amorphous HfO2 with 6.7 OH per nm², reaction MoO2Cl2 → MoO2Cl* + Cl* at a full inhibitor layer of 3-hexyne (bound by hexyne + H* → C6H11*; 2.5 per nm²), 1.19 nm² cell by HSE06-D3(BJ)//r²SCAN+rVV10 (remark: not checked against measurements; from a constrained structure, not a true saddle; one patch of a glass that a learned potential made; the true top may be higher) => ETS relative to the separated reactants -0.43 eV, inhibitor-induced shift in transition-state energy (inhibited minus uninhibited surface, each at its best site) 1.41 eV
HfO2 in the centrosymmetric orthorhombic Pbcn structure with yttrium substituting for 12.5% of the cations and fluorine for 6.25% of the anions, fully relaxed, single Hf28Y4O60F4 SQS by r²SCAN+rVV10 => effective coordination number of F 2.9, average bond length of F 2.218 Å
TiN(100) (clean surface), reaction Zr(NMe2)4 → C8H23N4Zr* + H* (by C-H scission, on the surface's metal atoms; Zr(NMe2)4 = tetrakis(dimethylamido)zirconium) at a full inhibitor layer of bis(dimethylamino)dimethylsilane (bound by SiMe2(NMe2)2 → SiC4H12N* + C2H6N*; 1.1 per nm²), less one molecule per cell,, 10 Pa gas pressure, 1.78 nm² cell by transition-state theory on optB88-vdW//r²SCAN+rVV10 (remark: not checked against measurements; its electronic state is in doubt; with estimated vibrations) => Arrhenius parameter Ea for the rate constant from the adsorbed state at 250 °C 1.42 eV, log10 of the rate constant from the adsorbed state in s⁻¹ at 250 °C -0.6, lg(k_rev/s⁻¹), T = 250 °C 6.6, log10 of the reaction probability per surface collision at 250 °C 0.0
H at the Σ7 (321)[-111] symmetric tilt grain boundary in fcc Cu, one solute atom per 0.96 nm² by r²SCAN (remark: only its sign was checked against measurements) => ΔW_sep per solute atom (Rice-Wang), solute at the most stable site of either fracture surface, negative for embrittlement -0.59 eV, ΔW_sep per unit area with the solute on its preferred fracture surface, at the most stable site -0.10 J m⁻²
interstitial O in a stack of orthorhombic Hf0.5Zr0.5O2 between TiN(111) electrodes, 2.6 Å deep in the electrode from interface 1, areal density 6.3×10¹³ cm⁻² by LAK (remark: one site in one model; only metastable here; far spins add noise; not checked against measurements) => formation energy with the electron reservoir at the electrode Fermi level and O2 molecules as the atomic reservoir 1.50 eV
pristine Mo(110), bis(acetylacetonato)dioxomolybdenum adsorbed on a full inhibitor layer of acetic acid (bound by AcOH → C2H3O* + O* + ½ H2; 3.9 per nm²), less one molecule per cell,, 1.54 nm² supercell by optB88-vdW//r²SCAN+rVV10 (remark: not checked against measurements) => molecular ΔE_ads (negative for binding) -3.20 eV
amorphous In-Ga oxide (In:Ga = 3:1), In atom (neighbours O at 2.14, 2.20, 2.21, 2.33, 2.41 and 2.48 Å; H at 1.84 Å; nearest metal In at 3.33 Å; 1.84 Å from the defect) at interstitial H (charge -1; as H on metal; nearest metals In at 1.8 Å, In at 2.0 Å, Ga at 2.8 Å, In at 3.0 Å and Ga at 3.7 Å) by r²SCAN (remark: not checked against measurements; a learned potential made the glass; usually not the lowest form at this charge; without the cell's charged background, about 0.2 eV higher per unit of positive charge; with the core hole its sign may differ) => initial-state chemical shift of the In 1s binding energy from its mean in the defect-free film -0.08 eV, initial-state ΔBE(In 1s) vs. the same atom without the defect 0.05 eV
ThCr2Si2-type ScCo2Si2 by r²SCAN (remark: not checked against measurements) => resistivity–mean free path product for transport along a, constant-λ approximation 17.8 ×10⁻¹⁶ Ω m², ρλ along the c axis at constant λ 10.5 ×10⁻¹⁶ Ω m², direction-averaged ρ₀λ product (constant mean free path approximation) 14.4 ×10⁻¹⁶ Ω m²
a-InGaZnO4 model prepared by cooling at 270 K/ps, O atom (bonded to 1 In, 1 Ga and 2 Zn; 2.62 Å from the defect) at an O vacancy holding one H (charge +1; as H on metal; the missing O was bonded to 1 In and 2 Zn; nearest metals Zn at 1.8 Å, In at 2.2 Å, Zn at 2.3 Å, In at 2.8 Å and Ga at 3.1 Å) by HSE06 on r²SCAN geometries (remark: such values missed their lab check; a learned potential made the glass; includes a lasting rearrangement of the glass; the sign means little, as η is near 1) => C_Q (e²qQ/h) of ¹⁷O -3.42 MHz
bare W(110) surface versus an amorphous Si3N4 surface with 4.3 NH2 per nm² and 4.3 NH per nm², initial uptake of tetrakis(dimethylamido)hafnium after the inhibitor 3-hexyne (100 Pa; a full layer wherever it stays), at 10 Pa precursor by transition-state theory on rev-vdW-DF2//r²SCAN+rVV10 (no better than guessing on published processes) (remark: this method missed its lab check on sticking probabilities; first steps on ideal surfaces, not a film's selectivity; one patch of a glass that a learned potential made; the slab has a lower form; this approach missed its lab check on selectivity; uptake on W(110) is rough) => base-10 logarithm of the uptake rate on W(110) relative to Si3N4 at 150 °C -20.2, base-10 logarithm of the uptake rate on W(110) relative to Si3N4 at 250 °C -16.3, base-10 logarithm of the uptake rate on W(110) relative to Si3N4 at 350 °C -13.7
monolayer of MoS2, one impact of a neutral 25 eV Ar atom, incident along the normal, aimed at a point 0.1 Å from the highest Mo atom, on a line that passes 1.77 Å from S at the top and 1.80 Å from S at the top, slab at 0 K, depths below the host's highest atom, negative above it by r²SCAN molecular dynamics (remark: one trajectory, not a mean) => total kinetic energy of the slab atoms after 48.4 fs 8.81 eV, total kinetic energy of the slab atoms after 66.3 fs 7.20 eV, total kinetic energy of the slab atoms after 81.7 fs 4.96 eV, total kinetic energy of the slab atoms after 96.1 fs 4.64 eV, total kinetic energy of the slab atoms after 110 fs 7.22 eV, total kinetic energy of the slab atoms after 123.7 fs 10.24 eV
4H-SiC in P63mc, Li on Si's site, 4H polytype, quasi-cubic (k) Si site, charge -3, no free-carrier scattering, 1e20 defects/cm³ by HSE06 (partly with r²SCAN force constants) + T-matrix and Boltzmann transport (remark: the same calculation in r2SCAN missed its lab check on dopants that give free carriers) => average mass-only phonon-defect scattering rate at 2 THz 0.039 ns⁻¹, average mass-only phonon-defect scattering rate at 3 THz 0.19 ns⁻¹, average mass-only phonon-defect scattering rate at 4 THz 0.58 ns⁻¹, average mass-only phonon-defect scattering rate at 6 THz 2.7 ns⁻¹, average mass-only phonon-defect scattering rate at 8 THz 10 ns⁻¹, average mass-only phonon-defect scattering rate at 12 THz 64 ns⁻¹